Calculated properties

r2SCAN+D3(BJ) run on AgIn5 (space group Cmmm), (010) surface, 13.1 Å film finished: work function = 4.2 eV
DFT-LDA run on BaKSb (space group F-43m), (1 1 0) facet, t_film = 14.4 Å finished: ionization energy = 3.2 eV
HSE06 hybrid DFT run on ordered Cd0.6Zn0.4S0.2Se0.8 (space group R3m), (11-20) facet, t_film = 4.1 Å finished: electron affinity = 3.4 eV
r2SCAN+D3(BJ) run on Nb2PtS6 (space group C2/m) finished: density of states within about 0.2 eV of the Fermi level = 0.134 states/eV per atom
DFT (PBEsol) run on Ni2PdCo (space group P3m1), (11-20) facet, t_film = 6.4 Å finished: net moment = 0.9 μB/atom
vdW-DF3-opt1 run on Mo2W3Ta2 (space group C2/m), substitutional hafnium impurity at the tantalum site (Hf_Ta), 1 out of 8 finished: density of states within about 0.4 eV of the Fermi level = 0.601 states/eV per atom
DFT (PBEsol) run on ScAuAg, (110) film, about 7 Å thick, with Cu for the outermost Ag finished: density of states within about 0.2 eV of the Fermi level = 0.693 states/eV per atom
HSE06 hybrid DFT run on ordered Na0.5Li0.5YF4 (space group Cmcm), substitutional oxygen impurity at the fluorine site (O_F) (next to 1 Na and 2 Y), 1 out of 16 finished: substitution energy = 4.2 eV